Computed values

r²SCAN+rVV10 run on clean Pt(111), inhibitor layer of ethanol (bound by EtOH → C2H5O* + ½ H2), A = 1.67 nm² per cell (remark: this method missed its lab check on layers' densities and losses) finished: reaction energy per added molecule (from 0 to 0.6 per nm²) = -0.68 eV, reaction energy per added molecule (from 0.6 to 1.2 per nm²) = -0.78 eV, reaction energy per added molecule (from 1.2 to 1.8 per nm²) = -0.81 eV, reaction energy per added molecule (from 1.8 to 2.4 per nm²) = -0.56 eV, reaction energy per added molecule (from 2.4 to 3 per nm²) = -0.63 eV, reaction energy per added molecule (from 3 to 3.6 per nm²) = -0.72 eV
r²SCAN+rVV10 run on 4H-SiC(11-20) covered with hydrogen except at the reacting site, band of the umbrella of SiH3 bonded to C (mixed with the bend of SiH bonded to three C; one mode per cell) at the reacting site after the step SiH4(g) → SiH3* + H* (at two bonded surface atoms (bare Si and bare C)), in-plane cell area of 1.1 nm² (remark: the product may have lower forms) finished: share of the named motion in the band = 75 %
rev-vdW-DF2 run on Al3Ta(110)-Al surface carrying an atomic F adlayer, in-plane cell area 1.4 nm² (remark: not checked against measurements) finished: mean formation energy per adsorbate (0.7 per nm², against F2(g)) = -4.40 eV, mean formation energy per adsorbate (4.3 per nm², against F2(g)) = -4.42 eV, mean formation energy per adsorbate (6.5 per nm², against F2(g)) = -4.40 eV, mean formation energy per adsorbate (8.6 per nm², against F2(g)) = -4.39 eV
r2SCAN run on Al0.67Sc0.33N (wurtzite), La content 8.33% of cation sites, biaxially strained (+1%) (0001) film, single Al28Sc16La4N48 SQS, coherent polarization reversal through the layered hexagonal phase (remark: not checked against measurements) finished: switching barrier = 253.5 meV per formula unit, energy of the reversed state relative to the start, with the dopants left in place = 10.3 meV per formula unit, spontaneous polarization (half the charge switched along c) = 98.8 μC/cm²
scalar-relativistic Hartree-Fock run on neutral Mn atom interacting with a neutral Xe atom in vacuum, ΔE = E_pair − ΣE_atom, lowest electronic state identified (remark: not checked against measurements) finished: interaction energy (1.3 Å apart) = 58.41 eV, interaction energy (1.4 Å apart) = 41.58 eV, interaction energy (1.5 Å apart) = 29.58 eV, interaction energy (1.6 Å apart) = 21.42 eV, interaction energy (1.8 Å apart) = 11.83 eV, interaction energy (2 Å apart) = 6.785 eV
r²SCAN+rVV10 run on BeO (wurtzite), Zn content 8.33% of cation sites, fully relaxed Be44Zn4O48 supercell, one special quasi-random structure finished: density = 3.433 g/cm³, effective polar phonon frequency (perpendicular to c) = 689 cm-1, effective polar phonon frequency (along c) = 651 cm-1
HSE06-D3(BJ)//r²SCAN+rVV10 run on hydroxylated α-cristobalite SiO2(101) (single silanols, 4.9 OH/nm²), reaction O-SiH2I* + NH2 → O-SiHI* + NH3 (hydrogen abstraction by a radical; following O-H* + SiH2I2 → O-SiH2I* + HI; the grafted Si is bonded to one O of the surface), in-plane supercell area of 1.63 nm² (remark: not checked against measurements) finished: reaction energy (from the separated reactants to the separated products) = -0.98 eV, reaction energy (from the separated reactants to the adsorbed products, before desorption) = -1.65 eV, desorption energy of the gaseous product = 0.67 eV
PBEsol ΔSCF on HSE06 geometries run on amorphous Al2O3 on amorphous InGaZn4O7, Al atom (bonded to 4 O at 1.77 to 1.89 Å; 1.3 Å from the defect's centre; 2.1 Å into the amorphous Al2O3 from the interface) at an O vacancy with added 2 H (charge +2; 1.4 Å into the amorphous Al2O3 from the interface) in a stack (remark: atoms' shifts narrowly missed their lab check; one small model of the interface; includes a wider rearrangement of the stack; the frozen core made Al's shifts 12% off in test molecules) finished: core-level Al 2p binding-energy shift (relative to the mean line inside the amorphous Al2O3 without the defect) = 1.00 eV, initial-state part of the Al 2p shift (relative to the mean line inside the amorphous Al2O3 without the defect) = 1.11 eV, final-state (screening) part of the Al 2p shift (relative to the mean line inside the amorphous Al2O3 without the defect) = -0.11 eV
r2SCAN run on monoclinic HfO2 [P21/c, #14], B dopant on a Hf site, total magnetic moment 1 μB for q = 0 and 0 μB for q = -1 (remark: it has rearranged away from the named sites; such barriers missed their lab check, and real ones can be far lower) finished: classical capture barrier from the configuration-coordinate curves (electron capture at charge 0) = 1.41 eV
unimolecular rate theory on ωB97M(2)//PBE0-D3(BJ) run on gaseous Al(CH3CH(CH3)O)(CH3)2, 10 Pa in 100 Pa of N2 (remark: the same calculation in ωB97M-V missed its lab check on main-group rates) finished: log10 of the total one-step unimolecular decomposition rate in s⁻¹ (100 °C) = -7.4, log10 of the total one-step unimolecular decomposition rate in s⁻¹ (200 °C) = -2.6, log10 of the total one-step unimolecular decomposition rate in s⁻¹ (300 °C) = 0.2, log10 of the total one-step unimolecular decomposition rate in s⁻¹ (400 °C) = 2.2, temperature at which the total one-step unimolecular decomposition rate reaches 0.01 s⁻¹ = 220 °C
CCSD(T)//ωB97X-D3(BJ) run on gas-phase ion-pair formation e⁻ + MgMe2 → MgMe⁺ + CH3⁻ + e⁻ (remark: not checked against measurements) finished: thermochemical threshold energy at 0 K = 9.28 eV
DD-RSH-CAM run on WO3 [P21/c, #14], S dopant on an O site, Wyckoff position 4e, coordinated by 2 W at 1.97 Å on average (remark: this charge state isn't settled) finished: distance from the S atom to its nearest neighbour, O (charge +6) = 1.53 Å, displacement of the S atom from the lattice site (charge +6) = 1.97 Å, distance from the S atom to its nearest neighbour, W (charge 0) = 2.15 Å, displacement of the S atom from the lattice site (charge 0) = 0.71 Å